DFT results

CoTa$_{2}$(100) slab (#140), 12.1 Å thin film by HSE06 hybrid DFT -> workfunction 3.6 eV
ZnPd$_{4}$Ti$_{4}$(001) slab (#139), 7.6 Å thin film by HSE06 hybrid DFT -> workfunction 4.0 eV
TaPd3, (10-10) film, about 14 Å thick ({10-10} on the underlying hexagonal axes) by HSEsol -> workfunction 4.9 eV
CoIr$_{4}$Ru$_{4}$, (100) thin film, ~8 Å thick, indexed on the ordered crystal's axes by DFT (PBEsol) -> workfunction 4.7 eV
Ga$_{6}$NiLa$_{2}$(111) slab (#225), 20.4 Å thin film by DFT (PBEsol) -> workfunction 4.0 eV
MoW$_{2}$N$_{3}$(11$\bar{2}$0) slab (#187), 7.1 Å thin film by DFT (PBEsol) -> workfunction 4.6 eV
Ag$_{2}$H$_{2}$F$_{5}$(010) slab (#71), 4.8 Å thin film by r2SCAN meta-GGA -> workfunction 7.4 eV
Cu$_{2}$NiIr(110) slab (#99), 7.4 Å thin film by HSE12s -> workfunction 4.7 eV
GaCu$_{2}$Zr(110) slab (#225), 4.3 Å thin film by HISS -> workfunction 4.1 eV
AuNi(001) slab (#129), 13.9 Å thin film by HSE06 hybrid DFT (remark: doubtful) -> workfunction 4.8 eV
Ca4PdIn (C2/c), (110) surface, 14.5 Å film by vdW-DF2 -> workfunction 2.6 eV
Ru$_{2}$WTa$_{3}$, (101) thin film, parent-cubic {310} orientation, thickness of about 9 Å, with replacement of the outermost ruthenium by cobalt by r2SCAN meta-GGA (remark: doubtful) -> workfunction 4.5 eV
Sn$_{2}$HfSc$_{3}$C$_{2}$(11$\bar{2}$0) slab (#156), 6.7 Å thin film by HISS -> workfunction 2.9 eV
MnIr$_{2}$Te$_{6}$(010) slab (#12), 4.0 Å thin film by DFT (PBEsol) -> workfunction 4.5 eV
V2CS (R-3m), (11-20) surface, 9.1 Å film by DFT-LDA -> workfunction 4.3 eV
ScCoBN (P4/nmm), (100) surface, 8.2 Å film by DFT-LDA -> workfunction 4.2 eV
CoZrMg(110) slab (#63), 12.4 Å thin film by rVV10 -> workfunction 3.1 eV
Hf$_{3}$O(11$\bar{2}$0) slab (#182), 13.8 Å thin film by DFT (PBEsol) -> workfunction 3.5 eV
SrInN, (100) film, about 10 Å thick (on the ordered crystal's own axes) by r2SCAN meta-GGA -> workfunction 3.0 eV
BaGeAs(11$\bar{2}$0) slab (#187), 18.3 Å thin film by optB88-vdW -> workfunction 3.3 eV
Zn$_{6}$Y$_{2}$Ge$_{3}$(10$\bar{1}$0) slab (#189), 19.4 Å thin film by vdW-DF-cx -> workfunction 3.5 eV
RhNb$_{2}$(100) slab (#140), 9.3 Å thin film by DFT (PBEsol) -> workfunction 4.0 eV
MnP-type VS(010) slab, 9.5 Å thin film by HISS (remark: doubtful: this k-mesh is coarse for a metal) -> workfunction 4.2 eV
Mg2LaAs2, (10-11) film, about 10 Å thick (on the ordered crystal's own axes), with Sb for the outermost As by r2SCAN meta-GGA -> workfunction 4.6 eV
Pd$_{2}$ZrMg(110) slab (#123), 9.1 Å thin film by DFT-LDA -> workfunction 4.1 eV
NbRhSe$_{2}$Te$_{2}$ (#6), freestanding sheet, 2L by r²SCAN+rVV10 (remark: doubtful) -> workfunction 5.2 eV
AlCu$_{2}$Pt(110) slab (#216), 8.4 Å thin film by WC -> workfunction 4.9 eV
beta-Nb$_{2}$C(11$\bar{2}$0) slab (#162), 8.1 Å thin film by r2SCAN meta-GGA -> workfunction 3.3 eV
Mn$_{3}$MoTi$_{2}$, (110) thin film, ca. 8 Å thick, outermost manganese exchanged for rhenium by HISS -> workfunction 5.1 eV
Ir$_{4}$Ru(10$\bar{1}$1) slab (#166), 4.7 Å thin film by DFT-LDA -> workfunction 5.5 eV
Ti5C4O (Immm), (001) surface, 22.8 Å film by HSEsol (remark: doubtful) -> workfunction 3.5 eV
TiHfGe(001) slab (#139), 14.7 Å thin film by DFT-LDA -> workfunction 3.6 eV